Crystal & System & Method & Remark & Fermi contact term for ¹¹⁵In [MHz] & ¹¹⁵In hyperfine interaction along the principal axis of weakest coupling [MHz] & A_mid(¹¹⁵In) (hyperfine principal value of intermediate magnitude) [MHz] & ¹¹⁵In hyperfine coupling tensor principal component (largest in magnitude) [MHz] \\
\hline
InGaZnO4 (amorphous) & In atom (neighbours O at 2.09, 2.10, 2.14, 2.15 and 2.20 Å; nearest metal In at 3.23 Å; 2.67 Å from the defect) at interstitial H (charge 0; as H on metal; nearest metals Zn at 1.9 Å, In at 2.7 Å, Ga at 2.9 Å, Ga at 3.2 Å and In at 3.2 Å) & HSE06 on r²SCAN geometries & a learned potential made the glass; the structure isn't a minimum in HSE06; this method's Ga and In couplings were 30 to 70% too small in two measured radicals; the isotropic part lacks core polarization; this form is never the stable one in HSE06 & -68.4 & -63.9 & -70.3 & -70.9 \\
amorphous InGaZnO_x (In/Ga/Zn molar ratio 1/1/2) & In atom (neighbours O at 2.16, 2.18, 2.18, 2.25, 2.26 and 2.31 Å; nearest metal Zn at 3.03 Å; 4.94 Å from the defect) at an O vacancy (charge +1; the missing O was bonded to 1 In and 3 Zn; nearest metals Zn at 1.9 Å, In at 1.9 Å, Zn at 2.3 Å, Zn at 2.5 Å and Zn at 3.5 Å) & HSE06 on r²SCAN geometries & not checked against measurements; a learned potential made the glass; this method's Ga and In couplings were 30 to 70% too small in two measured radicals; the isotropic part lacks core polarization; this form is never the stable one in HSE06 & 32.6 & 31.1 & 31.5 & 35.2 \\
amorphous InGaZnO_x (In/Ga/Zn molar ratio 3/2/1) & In atom (neighbours O at 2.03, 2.06, 2.10, 2.21 and 2.30 Å; nearest metal Ga at 3.13 Å; 2.44 Å from the defect) at an O vacancy (charge +1; the missing O was bonded to 3 In; nearest metals In at 2.1 Å, In at 2.4 Å, In at 3.2 Å, In at 3.3 Å and Ga at 3.5 Å) & LAK on r²SCAN geometries & not checked against measurements; a learned potential made the glass; it may ionize in a larger cell; the isotropic part lacks core polarization; this form is never the stable one in HSE06 & 494 & 481 & 482 & 518 \\
a-In-Ga-O (cation ratio In:Ga = 1:5) & In atom (neighbours O at 2.05, 2.14, 2.14, 2.15, 2.44 and 2.54 Å; nearest metal Ga at 2.94 Å; 4.66 Å from the defect) at an O vacancy (charge +1; the missing O was bonded to 3 Ga; nearest metals Ga at 1.8 Å, Ga at 2.2 Å, Ga at 2.2 Å, Ga at 2.7 Å and Ga at 3.4 Å) & r2SCAN & not checked against measurements; a learned potential made the glass; this method's Ga and In couplings were 30 to 70% too small in two measured radicals; the isotropic part lacks core polarization; this form is never the stable one in HSE06 & 143 & 138 & 139 & 152 \\